{"compound": "fragmentation of adsorbed CHCC into CH and C2 adspecies on Si-terminated CoSi2(111)", "method": "rev-vdW-DF2", "remark": "not checked against measurements", "ΔE_rxn (species adsorbed separately) [eV]": 0.94}
{"compound": "the reaction AlCl3* → AlCl2* + Cl* on W(110)", "method": "optB88-vdW//rev-vdW-DF2", "remark": "this method puts whole depositions too far uphill; a pose with a barely broken bond is lower", "ΔE_rxn (species adsorbed separately) [eV]": -0.22}
{"compound": "the reaction TiBr2* + H* → TiBr* + HBr* on Al-terminated Al3Ti(110)", "method": "rev-vdW-DF2", "remark": "this method puts whole depositions too far uphill; the program warned about an electronic state", "ΔE_rxn (species adsorbed separately) [eV]": 2.00}
{"compound": "the reaction Ni(acac)2* → Ni(acac)* + acac* on Ni/Si-terminated NiSi(111)", "system": "acac: acetylacetonate", "method": "r²SCAN+rVV10//rev-vdW-DF2", "remark": "this method puts whole depositions too far uphill; an adsorbed state has a lower form, perhaps behind a barrier", "ΔE_rxn (species adsorbed separately) [eV]": -2.80}
{"compound": "Rh(CH2CHCH2)2* + H* → Rh(CH2CHCH2)* + CH3CHCH2* on Rh(111)", "method": "optB88-vdW//rev-vdW-DF2", "remark": "this method puts whole depositions too far uphill", "ΔE_rxn (species adsorbed separately) [eV]": 0.13}
{"compound": "NH3* + F* → NH2* + HF* over Mo(321) at an F precoverage of 7.2 per nm²", "system": "1.11 nm² cell", "method": "optB88-vdW//rev-vdW-DF2", "remark": "not checked against measurements; an adsorbed state may be short-lived", "ΔE_rxn (species adsorbed separately) [eV]": 1.04}
{"compound": "clean GaN (10-10)", "system": "reaction Sc (adatom) + Ga (top layer) → Sc (top layer) + Ga (adatom) (an adatom's exchange into the top layer), 1.32 nm² cell", "method": "r²SCAN+rVV10", "remark": "not checked against measurements", "ΔE_rxn [eV]": -1.56, "ΔE_r (product at best site found) [eV]": -1.64}
{"compound": "hydroxylated monoclinic ZrO2(-111), with 4.5 bridging OH per nm²", "system": "reaction [C4H10O3P]H* + MoCl5 → [C4H10O3P]MoCl4* + HCl at a full inhibitor layer of butylphosphonic acid (bound by BuPO3H2 + OH* → PC4H10O3* + H2O; 4.5 per nm²), less one molecule per cell,, 1.33 nm² cell", "method": "rev-vdW-DF2//r²SCAN+rVV10", "remark": "not checked against measurements; a chelated product may be lower; the reference layer relaxed to a lower form; the separated products may be too high", "ΔE_r for non-interacting reactants going to non-interacting products [eV]": 0.05}
{"compound": "amorphous Si3N4 with 4.3 NH2 and 4.3 NH per 100 Å² of surface", "system": "reaction [C2H3O2]* + MoOF4 → F* + [C2H3O2]MoOF3 at a full inhibitor layer of acetic acid (bound by AcOH + NH2* → C2H3O2* + NH3; 4.3 per nm²), 1.16 nm² cell", "method": "optB88-vdW//r²SCAN+rVV10", "remark": "not checked against measurements; its edge-sharing tetrahedra may be unusually reactive; one patch of a glass that a learned potential made; the slab has a lower form", "ΔE_r for non-interacting reactants going to non-interacting products [eV]": -0.09}
{"compound": "the reaction cyclo[C(C(CH2)(CH3))CHCHC(CH3)CHCH]* → cyclo[C(C(CH)(CH3))CHCHC(CH3)CHCH]* + H* on Ru(0001)", "method": "rev-vdW-DF2", "remark": "not checked against measurements", "ΔE_rxn (species adsorbed separately) [eV]": -0.21}
{"compound": "surface reaction CH3CH(CH3)N_ads → CH3C(CH3)N_ads + H_ads on single-crystal Cu(111)", "method": "RPBE//rev-vdW-DF2", "remark": "not checked against measurements", "ΔE_rxn (species adsorbed separately) [eV]": -0.04}
{"compound": "scission of Al(CH3)2Cl* into Al(CH3)2* and Cl* on γ-TiAl(110) terminated by Al", "method": "optB88-vdW//rev-vdW-DF2", "remark": "this method puts whole depositions too far uphill", "ΔE_rxn (species adsorbed separately) [eV]": 0.37}
{"compound": "amorphous TiO2 surface bearing 4.1 OH groups per nm²", "system": "reaction O-H* + MoOF4 → O-MoOF3* + HF, 1.46 nm² cell", "method": "rev-vdW-DF2//r²SCAN+rVV10", "remark": "not checked against measurements; one patch of a glass that a learned potential made", "E(adsorbed products) − E(separated reactants) [eV]": -0.72, "ΔE_r for non-interacting reactants going to non-interacting products [eV]": -0.29, "ΔE_rxn (separated reactants → separated products, surface annealed) [eV]": -0.32, "desorption energy E_des of the gas-phase product [eV]": 0.42}
{"compound": "the reaction CN* → C* + N* on Hf/N-terminated HfN(100)", "method": "rev-vdW-DF2", "remark": "not checked against measurements; the program warned about an electronic state", "ΔE_rxn (species adsorbed separately) [eV]": 2.49}
{"compound": "reaction Mo(N(CH3)2)2N* + H* → Mo(N(CH3)2)N* + HN(CH3)2* on Mo/N-terminated β-Mo2N(001)", "method": "rev-vdW-DF2", "remark": "this method puts whole depositions too far uphill", "ΔE_rxn (species adsorbed separately) [eV]": 0.75}
{"compound": "dissociation of SiHN(C(CH3)(NCH3))(CH3)* into Me-amd* and SiH* on Ru/Si-terminated RuSi(110) (CsCl structure)", "system": "Me-amd: N,N'-dimethylacetamidinate", "method": "rev-vdW-DF2", "remark": "not checked against measurements", "ΔE_rxn (species adsorbed separately) [eV]": 0.25}
{"compound": "a-SiO_x with x = 1.5 (simulation cell: Si44O66)", "system": "reaction Si-Si + NH3 → Si-NH2 + H-Si of one molecule with one Si-Si bond, at one 2.42 Å bond picked for a low transition state, with the attacked Si bonded to 2 O and 2 Si, and the leaving Si to 2 O and 2 Si at angles of 101°, 105° and 125° to the bond", "method": "r²SCAN+rVV10", "remark": "this method missed its lab check on reaction energies; the glass is a bond-switching model", "energy of reaction from the separated gas molecule and glass, negative when energetically favored [eV]": -0.38}
{"compound": "the reaction CH3NHC* → CH3NC* + H* on Ir(111)", "method": "RPBE//rev-vdW-DF2", "remark": "not checked against measurements", "ΔE_rxn (species adsorbed separately) [eV]": 0.17}
{"compound": "α-cristobalite SiO2(101) with 4.9 single Si-OH groups per nm²", "system": "reaction O-AlEt2* → O-AlHEt* + CH2=CH2 (β-hydride elimination; following O-H* + AlEt3 → O-AlEt2* + C2H6; the grafted Al is bonded to one O and one OH of the surface), 1.63 nm² cell", "method": "RPBE//r²SCAN+rVV10", "remark": "not checked against measurements", "reaction energy ΔE_r to the isolated products [eV]": 1.11, "E_rxn to the isolated products, best site sampled [eV]": 0.86, "ΔE(ads. products), pre-desorption reaction energy [eV]": 1.19, "desorption energy E_des (gaseous product) [eV]": -0.08}
{"compound": "TiN(100) (clean surface)", "system": "reaction OctSH → C8H17S* + H* (by S-H scission, on the surface's metal atoms; OctSH = 1-octanethiol), 1.78 nm² cell", "method": "RPBE//r²SCAN+rVV10", "remark": "not checked against measurements", "ΔE, separated reactants → adsorbed products, annealed surface [eV]": 0.48}
{"compound": "Si(100)-2×1 with the dangling bond of every dimer atom saturated by one F", "system": "etch step (*Si)SiF3 + H2O(g) → *SiH + SiF3(OH)(g) (H2O breaking the last Si-Si back bond; once the site has reacted with 2 F2), 1.18 nm² cell", "method": "RPBE//r²SCAN+rVV10", "remark": "not checked against measurements; may include the relief of strain in an etched pit", "ΣE(isolated products) − ΣE(isolated reactants) [eV]": -1.77, "relative energy of the adsorbed product state (separated reactants = 0) [eV]": -1.52, "desorption energy E_des of the volatile product [eV]": -0.24}
{"compound": "clean (0001) surface of the α polymorph of Al2O3", "system": "reaction HfCl3* → HfCl2* + Cl* (further dissociation; following HfCl4 → HfCl3* + Cl*; the grafted Hf is bonded to three O of the surface), 1.37 nm² cell", "method": "ωB97M-V//r²SCAN+rVV10", "remark": "not checked against measurements; the initial surface has a lower form", "ΔE_rxn [eV]": 1.25, "ΔE_r (product at best site found) [eV]": -0.43}
{"compound": "surface reaction CHCOH_ads → COH_ads + CH_ads over Ni(111)", "method": "RPBE//rev-vdW-DF2", "remark": "not checked against measurements", "ΔE_rxn (species adsorbed separately) [eV]": -0.02}
{"compound": "reaction SiCH3* + H* → CH4* + Si* on Si-terminated C49-TiSi2(021) (axes a < c < b)", "method": "r²SCAN+rVV10//rev-vdW-DF2", "remark": "not checked against measurements", "ΔE_rxn (species adsorbed separately) [eV]": 0.70}
{"compound": "Ta(CH3C(CH2)CH3)F4* → TaF4* + CH3C(CH2)CH3* on the Al-terminated Al3Ta(110) surface", "method": "optB88-vdW//rev-vdW-DF2", "remark": "this method puts whole depositions too far uphill", "ΔE_rxn (species adsorbed separately) [eV]": 0.08}
{"compound": "reaction Mo(N(CH3)2)* → Mo(CH3NCH2)* + H* on Si-terminated tetragonal MoSi2(112)", "method": "optB88-vdW//rev-vdW-DF2", "remark": "this method puts whole depositions too far uphill", "ΔE_rxn (species adsorbed separately) [eV]": -0.18}
{"compound": "decomposition of chemisorbed or physisorbed Al(C2H5)Cl2 to surface-bound Al(C2H5)Cl and Cl on Al/Ir-terminated IrAl(110)", "method": "RPBE//rev-vdW-DF2", "remark": "this method puts whole depositions too far uphill", "ΔE_rxn (species adsorbed separately) [eV]": 0.07}
{"compound": "hydrogen-passivated germanium (001) 2×1 surface at −3.0% strain parallel to the surface", "system": "reaction H* + H* → H2(g) (recombinative desorption) at neighbouring atoms of two dimers in one row (Ge-H and Ge-H), 2.41 nm² cell", "method": "HSE06-D3(BJ)//r²SCAN+rVV10", "remark": "not checked against measurements", "reaction energy ΔE_r to the isolated products [eV]": 1.67, "ΔE(ads. products), pre-desorption reaction energy [eV]": 1.68, "desorption energy E_des (gaseous product) [eV]": -0.01}
{"compound": "dissociation of Al(N(CH3)2)2Cl* into Al(N(CH3)2)2* and Cl* on Al-terminated θ-CuAl2(001)", "method": "RPBE//rev-vdW-DF2", "remark": "this method puts whole depositions too far uphill", "ΔE_rxn (species adsorbed separately) [eV]": 0.29}
{"compound": "amorphous HfO2 surface bearing 6.7 OH groups per nm²", "system": "reaction O-H* + MoO2Cl2 → O-MoO2Cl* + HCl at a full inhibitor layer of trimethoxy(propyl)silane (bound by Si(nPr)(OMe)3 + H* → SiC5H13O2* + CH4O; 2.5 per nm²), 1.19 nm² cell", "method": "optB88-vdW//r²SCAN+rVV10", "remark": "not checked against measurements; one patch of a glass that a learned potential made; other bonds change too", "ΔE_r for non-interacting reactants going to non-interacting products [eV]": 0.06}
{"compound": "elementary step CH3NH2* → CH3* + NH2* on Si-terminated IrSi(011) (b < a < c setting)", "method": "RPBE//rev-vdW-DF2", "remark": "not checked against measurements", "ΔE_rxn (species adsorbed separately) [eV]": -0.75}
{"compound": "otherwise clean silicon (001)-(2×1) surface", "system": "reaction H* + Br* → HBr(g) (recombinative desorption) at neighbouring atoms of two dimers in one row (Si-H and Ge-Br), 2.36 nm² cell", "method": "rev-vdW-DF2//r²SCAN+rVV10", "remark": "not checked against measurements; a state with two lone dangling bonds may have a lower, spin-polarized form", "reaction energy ΔE_r to the isolated products [eV]": 1.88}